Relaxed structures from a DFT study of the gas-phase protolysis BCl3 + CH3SH → BCl2SCH3 + HCl

They can include metastable forms and fragments. Learned potentials proposed many of the starting structures.

The reactants' complex (1 B, 1 C, 3 Cl, 4 H and 1 S atoms, singlet), relaxed in ωB97X-D3(BJ):
10
pbc="F F F"
Cl -1.274 -0.548 2.697
B -0.004 -0.545 1.402
Cl 0.593 -2.191 0.913
Cl 1.326 0.662 1.683
C 0.219 0.288 -1.474
H 0.55 -0.722 -1.749
H -0.225 0.788 -2.344
H 1.06 0.857 -1.061
S -1.04 0.063 -0.215
H -1.205 1.347 0.147
